DFT results

PBEsol run on diffusion of the interstitial H along the (103)[010] symmetric tilt grain boundary in C11b WSi2 (remark: not checked against measurements) finished: segregation energy from the same defect in bulk WSi2 (negative if bound) = -0.15 eV